According to r2SCAN+rVV10, tetragonal AuKI2 (I-42m) has a bulk modulus of 13 GPa.
According to PBEsol+DMFT at 600 K with a fixed double counting, paramagnetic, orthorhombic Ni2CaSi (Pmma) (double counting: fixed, kelvin: 600) has a paramagnet's gap by DMFT of 0.0 eV, a mass enhancement by DMFT of 1.8, an electronic heat capacity coefficient γ by DMFT, per formula unit of 28.9 mJ/(mol K²), a paramagnet's largest lasting local moment along one axis by DMFT of 0.3 μB and a largest instantaneous local moment along one axis by DMFT of 0.99 μB.
At the DFT (r2SCAN) level, orthorhombic LiFeC2N4 (Pnnm) (element: Fe) shows a range of the isomer shifts of ⁵⁷Fe's sites of 0.00 mm/s and a quadrupole splitting of ⁵⁷Fe of 0.44 mm/s.
At the r2SCAN+rVV10 level, orthorhombic Ba2OIBr (Ima2) shows a formation energy of -2.62 eV per atom.